DFT results

## H-covered Rh(111) at a coverage of 24.1 H atoms/nm², starting from the clean surface, 0.75 nm^2 surface supercell
r2SCAN+rVV10 results
remark: a rebuilt layer, which a real surface needn't reach; from a provisional projection; r2SCAN+rVV10's magnetism here may be an artefact
arithmetic mean of the H-Rh ICOHP over added H atoms bonded to 3 Rh: -1.65 eV
mean hydrogen–rhodium bond order (ICOBI) for added hydrogen bound to 3 Rh: 0.24